DFT results

We ran HSE06+D3(BJ) on a Bi dopant on a Te site (Bi_{Te}) (site 2 of 3) in monoclinic Ti₂STe₃ (Pm, no. 6) (substitution level 1/12) (remark: doubtful: it includes the strain energy of another functional's geometry) and found that its substitution energy is 1.35 eV.
When a Nb dopant on a Si site (Nb_{Si}) in C40 CrSi₂ (P6₂22, no. 180) (substitution level 1/18) is calculated with r2SCAN+SOC (remark: doubtful: it includes the strain energy of another functional's geometry), the substitution energy is 2.30 eV.
When Ag substituting for Au in AuTlS2 (P4/mbm) (1 in 8) is calculated with DFT-r2SCAN, the substitution energy is 0.59 eV.
When a Pb dopant on a Sn site (Pb_{Sn}) (5-fold site) in orthorhombic Ba₂Pd₄Sn₃Bi (C222, no. 21) (substitution level 1/9) is calculated with AM05 (remark: doubtful: it includes the strain energy of another functional's geometry), the substitution energy is 0.60 eV.